PBE0-D3(BJ)/SMD//B3LYP-D4 with 12 explicit outer waters predicts that the aqueous half-reaction [CeO(H2O)6]²⁺ + 2 H2O + H⁺ + e⁻ ⇌ [Ce(OH)(H2O)8]²⁺ (remark: the method's mean absolute error on like measurements is 0.19 V) has a standard electrode potential vs SHE of 1.47 V.